1. TaTlBr₆ [F-43m]: r2SCAN+rVV10 E_form -1.02 eV/atom
2. WCoSn [F-43m]: r²SCAN density 11.92 g/cm³, formation energy ΔE_cp relative to the most competing phases 391 meV/atom, atomization energy per atom 4.93 eV/atom, density of states at the Fermi level 1.42 per eV per atom
3. NaPtAs [P63/mcm]: r²SCAN E_form -0.55 eV/atom
4. Mn₂Li₆O₅ [Immm]: r²SCAN average volume per atom 9.5 Å3/atom
5. 10H-SiC [P3m1]: HSE06 calculated bandgap 2.90 eV [experimental value: SiC (α, P63mc): band gap 3.03 eV (0 K, indirect)]
6. pyrochlore Ru₂Ca₂O₇: r²SCAN largest atom-resolved magnetic moment 1.37 μB, μ_0M_s 0.00 T, energetic preference for ferromagnetism over the lowest-lying alternative ordering -134 meV per magnetic atom
7. LiF [P6₃/mmc]: r²SCAN calculated E_g^dir 10.18 eV [experimental value: LiF (rock-salt, Fm-3m): band gap 14.0 eV (approximate)]
8. Fe₂Mn₂N [P4/mmm]: r²SCAN E_form -0.19 eV/atom
9. AlGa₂Ru₃ [P4/mmm]: r²SCAN magnetic moment per atom 0.00 μB per atom
10. AlZnIrTi [F-43m]: r²SCAN calculated bandgap 0.42 eV
11. Al₃FeSc₃Si₂ [P-62m], no spin: r²SCAN G 88 GPa, Young's modulus of elasticity 210 GPa
12. Ir₅Zr₃B₂ [P4/mbm]: PBE density 14.08 g/cm³, formation energy ΔE_cp relative to the most competing phases 102 meV/atom, atomization energy per atom 7.55 eV/atom, density of states at the Fermi level 0.41 per eV per atom
13. CrAl₂Se₂S₂ [C2/m]: r2SCAN+rVV10 density 3.45 g/cm³, formation energy ΔE_cp relative to the most competing phases 67 meV/atom, atomization energy per atom 4.24 eV/atom
14. MnCs₂GeCl₆ [Fm-3m]: r²SCAN calculated bandgap 2.67 eV
15. SnZr₂O₂Se₄ [P-3m1]: r2SCAN+rVV10 E_form -1.89 eV/atom
16. InAlTe3 [Cm]: r²SCAN average volume per atom 39.7 Å3/atom